DFT results

Q: What does RPBE give for Ge dangling bond back-bonded to two Ge and one O near the HfO2/Ge(001) interface (0.4 Å into the Ge from interface 2, the lower (001) face of Ge against HfO2, total charge 0, reaction: Ge-H + H2O → Ge-OH + H2) (remark: one path at one site in one model; an end point may not be fully relaxed; may include a change elsewhere in the stack; not checked against measurements)?
A: The product-state energy referenced to the isolated neutral passivated defect and gaseous H2O is 0.56 eV.